| formula | case | functional | remark | quadrupole coupling C_Q of ¹⁷O [MHz] |
|---|---|---|---|---|
| a-InGaZnO4 obtained at a quenching rate of 3 K ps⁻¹ | O atom (bonded to 1 In, 1 Ga and 1 Zn; 3.43 Å from the defect) at interstitial H (charge -1; as a hydroxyl; nearest metals Zn at 2.5 Å, Zn at 2.6 Å, Ga at 2.7 Å, Zn at 2.8 Å and Ga at 3.2 Å) | HSE06 on r2SCAN geometries | such values missed their lab check; a learned potential made the glass; metals trap two of the electrons, and in HSE06 such forms are almost never as stable as charge +1; includes a lasting rearrangement of the glass | 5.06 |